{"compound": "monoclinic RuRbS2", "space_group": "No. 15", "method": "PET-OMat-S (machine-learned potential)", "enthalpy of formation [eV per atom]": -0.67}
{"compound": "rhombohedral GaKC2O6", "space_group": "No. 148", "method": "r2SCAN", "enthalpy of formation [eV per atom]": -1.80}
{"compound": "Hf5Mn4Cu", "space_group": "P4/mmm", "method": "r2SCAN", "enthalpy of formation [eV per atom]": -0.06}
{"compound": "NaLuTe2", "space_group": "P3m1", "system": "P3m1 order with 25% unlike pairs", "method": "PET-OMAD-S (machine-learned potential)", "enthalpy of formation [eV per atom]": -0.90}